DFT results

When boron arsenide (space group F-43m) (shear plane (001), shear direction [100], remaining stresses zero) is calculated with DFT-r2SCAN, the strain along the plane normal under 38.5% shear is 6.8 %, the strain along the plane normal under 40.2% shear is 6.7 % and the strain along the plane normal under 42% shear is 5.7 %. When a 3-atom Cu cluster on the bare IrO2(110) surface (unreacted adsorbed state) is calculated with r²SCAN+rVV10 (remark: this method missed its lab check; may include a change of the surface itself; the thin slab distorts), the ΔE(upright or heaped − flat-lying) is 0.81 eV. We ran DFT-HSE06 on a vacancy–Sr defect pair (VO–SrHf) in HZO (space group Pc) (polar orthorhombic phase, Hf and Zr in alternate (001) planes, charge +1, spin 1/2, on the O site with 2 Hf and 1 Zr at a mean 2.11 Å, about C1 symmetry, nucleus: O with 2 Hf at 2.11 to 2.18 Å, 1 O at 2.20 Å and 1 Zr at 2.21 Å, 2.2 Å from the atom with the most spin) (remark: this charge is never the stable one) and found that its ¹⁷O A-tensor eigenvalue of smallest magnitude is 13.7 MHz, its ¹⁷O HFC principal value A_ii (second largest in magnitude) is 14.4 MHz, its largest-magnitude principal value of the ¹⁷O hyperfine tensor is -218 MHz and its core-polarization contribution to the ¹⁷O isotropic hyperfine coupling constant is 66.3 MHz. When polar orthorhombic (Pca21) HfO2 with Gd on 6.25% of the cation sites and compensating vacancies on 1.56% of the O sites ((111) film at -2% biaxial strain, one quasi-random Hf30Gd2O63 cell, lowest unconstrained path found for polarization reversal in 32 formula units) is calculated with DFT-PBEsol (remark: not checked against measurements), the switching barrier E_b is 36.1 meV per formula unit. When a Ga atom (neighbours O at 1.88, 1.99, 2.03 and 2.06 Å; H at 1.58 Å; nearest metal Zn at 2.92 Å; 1.58 Å from the defect) at an O vacancy holding one H (charge +1; as H on metal; the missing O was bonded to 1 In and 2 Ga; nearest metals Ga at 1.9 Å, Ga at 2.2 Å, In at 2.8 Å, In at 3.4 Å and In at 3.5 Å) in amorphous In-Ga-Zn-O (In:Ga:Zn = 3:1:1) is calculated with DFT-r2SCAN (remark: not checked against measurements; a learned potential made the glass; without the cell's charged background, about 0.2 eV higher per unit of positive charge; with the core hole its sign may differ), the initial-state contribution to the Ga 1s binding energy shift from the average over Ga atoms in the defect-free film is -0.21 eV and the ΔE_B(Ga 1s, initial state) with respect to the same site in the defect-free cell is 0.05 eV. We ran HSE06 ΔSCF on r²SCAN+rVV10 geometries on a C atom (in C2H6N; bonded to 3 H and N; one of 2 alike) of reacted SiMe3(NMe2) (split into C3H9Si (on O) and C3H9N (with CH3 from the slab, with no bond to the surface)) on (101) face of alpha-cristobalite (SiO2) bearing 4.9 OCH3 groups per square nanometer (at a coverage of 0.61/nm²) (remark: its lab check passed, but had no case like this; other products may be lower) and found that its BE(C 1s) relative to E_vac of the surface prior to adsorption (single-line experimental calibration) is 290.16 eV. When the reaction In(PEt3)2* + 3 F* → In vacancy + InF3(PEt3)2(g) at a top In atom (originally bonded to 6 F) on (01-12) facet of InF3 (in-plane supercell area: 1.17 nm2) is calculated with ωB97M-V//r²SCAN+rVV10 (remark: not checked against measurements; a state may be metastable; crowded by its periodic images), the E_des(etch product) is 3.76 eV. When a bilayer of WSiGeN4 (N-Si-N-W-N-Ge-N from the bottom) on MoSi2N4 midway between AbBcBbA BcCaCcB and AbBcBbA CaAbAaC stacking (sites lettered from the bottom, anions in capitals, strained to a common lattice) is calculated with rev-vdW-DF2 (remark: not checked against measurements), the energy relative to AbBcBbA BcCaCcB stacking is 12.27 meV per unit cell, the spacing of the atomic planes bounding the van der Waals gap is 3.079 Å and the electrostatic potential difference (vacuum above minus vacuum below) is -547.5 mV.